Calculated properties

r2SCAN+rVV10 predicts that AuInZrTe₃ [Cmcm, No. 63] has a mean Bader basin volume (Au) of 23.6 Å³, a mean Bader basin volume (In) of 25.9 Å³, a mean Bader basin volume (Zr) of 15.4 Å³ and a mean Bader basin volume (Te) of 33.6 Å³.
DFT-r2SCAN predicts that KPO₂F₂ [Pnma, No. 62] has a mean Bader basin volume (K) of 20.1 Å³, a mean Bader basin volume (P) of 2.9 Å³, a mean Bader basin volume (O) of 18.9 Å³ and a mean Bader basin volume (F) of 15.8 Å³.
DFT-r2SCAN gives Y₂Pd₃AgGa₄ [P-4m2, No. 115] a mean Bader basin volume (Y) of 16.4 Å³, a mean Bader basin volume (Pd) of 22.4 Å³, a mean Bader basin volume (Ag) of 20.3 Å³ and a mean Bader basin volume (Ga) of 16.5 Å³.
DFT-r2SCAN gives RaHg₄ [I4/mmm, No. 139] a mean Bader basin volume (Ra) of 31.3 Å³ and a mean Bader basin volume (Hg) of 30.0 Å³.
DFT-r2SCAN predicts that Zr₃Ta [Cmcm, No. 63] has a mean Bader basin volume (Zr) of 19.3 Å³ and a mean Bader basin volume (Ta) of 29.5 Å³.
r2SCAN+U predicts that BaMnNpO₅ [C2/c, No. 15] has a mean Bader basin volume (Ba) of 25.4 Å³, a mean Bader basin volume (Mn) of 12.9 Å³, a mean Bader basin volume (Np) of 14.1 Å³ and a mean Bader basin volume (O) of 16.2 Å³.
DFT-r2SCAN predicts that Fe₆CoRu [R-3m, No. 166] has a mean Bader basin volume (Fe) of 11.3 Å³, a mean Bader basin volume (Co) of 12.2 Å³ and a mean Bader basin volume (Ru) of 16.2 Å³.
r2SCAN+rVV10 predicts that Cs₂BaIn₂Br₆ [C2/m, No. 12] has a mean Bader basin volume (Cs) of 40.9 Å³, a mean Bader basin volume (Ba) of 28.9 Å³, a mean Bader basin volume (In) of 35.0 Å³ and a mean Bader basin volume (Br) of 45.1 Å³.
DFT-r2SCAN predicts that TeSe₂O₆ [P2₁/c, No. 14] has a mean Bader basin volume (Te) of 14.0 Å³, a mean Bader basin volume (Se) of 17.1 Å³ and a mean Bader basin volume (O) of 16.6 Å³.
DFT-r2SCAN gives Sr₅Ga₂ [Ibam, No. 72] a mean Bader basin volume (Sr) of 26.4 Å³ and a mean Bader basin volume (Ga) of 64.0 Å³.
DFT-r2SCAN gives MgCo₂Ga₂ [P4/m, No. 83] a mean Bader basin volume (Mg) of 5.8 Å³, a mean Bader basin volume (Co) of 15.8 Å³ and a mean Bader basin volume (Ga) of 15.0 Å³.
DFT-r2SCAN gives Heusler LuCu2In [Fm-3m] a mean Bader basin volume (Lu) of 14.3 Å³, a mean Bader basin volume (Cu) of 16.8 Å³ and a mean Bader basin volume (In) of 20.6 Å³.
r2SCAN+rVV10 predicts that TlLaZnSe₃ [Cmcm, No. 63] has a mean Bader basin volume (Tl) of 31.1 Å³, a mean Bader basin volume (La) of 21.6 Å³, a mean Bader basin volume (Zn) of 14.5 Å³ and a mean Bader basin volume (Se) of 35.0 Å³.
DFT-r2SCAN predicts that α-CsSO₂F has a mean Bader basin volume (Cs) of 36.2 Å³, a mean Bader basin volume (S) of 14.7 Å³, a mean Bader basin volume (O) of 18.7 Å³ and a mean Bader basin volume (F) of 17.1 Å³.
r2SCAN+rVV10 predicts that Al₂TeSeCl₂ [Cm, No. 8] has a mean Bader basin volume (Al) of 6.2 Å³, a mean Bader basin volume (Te) of 45.9 Å³, a mean Bader basin volume (Se) of 40.9 Å³ and a mean Bader basin volume (Cl) of 36.1 Å³.
DFT-r2SCAN gives BaNi₄Si₁₂ [Im-3, No. 204] a mean Bader basin volume (Ba) of 21.6 Å³, a mean Bader basin volume (Ni) of 14.3 Å³ and a mean Bader basin volume (Si) of 15.9 Å³.
DFT-r2SCAN predicts that Ti8AgZn3 [P4/mmm] has a mean Bader basin volume (Ti) of 13.7 Å³, a mean Bader basin volume (Ag) of 22.3 Å³ and a mean Bader basin volume (Zn) of 19.4 Å³.
DFT-r2SCAN predicts that LaMg₂MnN₄ [Pmn2₁, No. 31] has a mean Bader basin volume (La) of 20.6 Å³, a mean Bader basin volume (Mg) of 5.4 Å³, a mean Bader basin volume (Mn) of 8.3 Å³ and a mean Bader basin volume (N) of 17.6 Å³.
DFT-r2SCAN predicts that VWRh₆ [P-6m2, No. 187] has a mean Bader basin volume (V) of 9.2 Å³, a mean Bader basin volume (W) of 12.9 Å³ and a mean Bader basin volume (Rh) of 14.6 Å³.
DFT-r2SCAN gives Hf3CoGe3 [C2/m] a mean Bader basin volume (Hf) of 14.7 Å³, a mean Bader basin volume (Co) of 14.4 Å³ and a mean Bader basin volume (Ge) of 19.8 Å³.
DFT-r2SCAN predicts that Ag3AuZn3 [Cmmm] has a mean Bader basin volume (Ag) of 18.4 Å³, a mean Bader basin volume (Au) of 21.5 Å³ and a mean Bader basin volume (Zn) of 13.6 Å³.
DFT-r2SCAN gives Ba₂Pt₆GeSi [C2/m, No. 12] a mean Bader basin volume (Ba) of 24.7 Å³, a mean Bader basin volume (Pt) of 23.1 Å³, a mean Bader basin volume (Ge) of 15.2 Å³ and a mean Bader basin volume (Si) of 10.6 Å³.
r2SCAN+rVV10 predicts that AgHgSI [Pmma, No. 51] has a mean Bader basin volume (Ag) of 23.0 Å³, a mean Bader basin volume (Hg) of 24.1 Å³, a mean Bader basin volume (S) of 25.0 Å³ and a mean Bader basin volume (I) of 42.1 Å³.
DFT-r2SCAN predicts that Ti₂V₃Ru [P6₃/mmc, No. 194] has a mean Bader basin volume (Ti) of 11.4 Å³, a mean Bader basin volume (V) of 14.3 Å³ and a mean Bader basin volume (Ru) of 23.0 Å³.
r2SCAN+rVV10 predicts that PdSCl₂ [P-1, No. 2] has a mean Bader basin volume (Pd) of 17.3 Å³, a mean Bader basin volume (S) of 18.7 Å³ and a mean Bader basin volume (Cl) of 26.5 Å³.
DFT-r2SCAN predicts that Zn2Si2AsP3 [C2] has a mean Bader basin volume (Zn) of 14.5 Å³, a mean Bader basin volume (Si) of 9.7 Å³, a mean Bader basin volume (As) of 27.7 Å³ and a mean Bader basin volume (P) of 26.6 Å³.
DFT-r2SCAN gives Tm₂Ni₂Al [Immm, No. 71] a mean Bader basin volume (Tm) of 16.2 Å³, a mean Bader basin volume (Ni) of 20.7 Å³ and a mean Bader basin volume (Al) of 15.1 Å³.
DFT-r2SCAN predicts that Y₂Zr₄Al₃C₃ [C2/c, No. 15] has a mean Bader basin volume (Y) of 16.3 Å³, a mean Bader basin volume (Zr) of 14.5 Å³, a mean Bader basin volume (Al) of 26.9 Å³ and a mean Bader basin volume (C) of 15.8 Å³.
DFT-r2SCAN predicts that Mg₃In₅ [I4/mmm, No. 139] has a mean Bader basin volume (Mg) of 8.5 Å³ and a mean Bader basin volume (In) of 32.5 Å³.
r2SCAN+rVV10 predicts that BaPbSe₂ [Pmm2, No. 25] has a mean Bader basin volume (Ba) of 27.0 Å³, a mean Bader basin volume (Pb) of 28.9 Å³ and a mean Bader basin volume (Se) of 37.9 Å³.
r2SCAN+rVV10 gives As2Te5 [C2/m] a mean Bader basin volume (As) of 22.9 Å³ and a mean Bader basin volume (Te) of 34.4 Å³.
DFT-r2SCAN predicts that K2AgAl3F12 [R-3m] has a mean Bader basin volume (K) of 21.8 Å³, a mean Bader basin volume (Ag) of 18.3 Å³, a mean Bader basin volume (Al) of 3.0 Å³ and a mean Bader basin volume (F) of 14.3 Å³.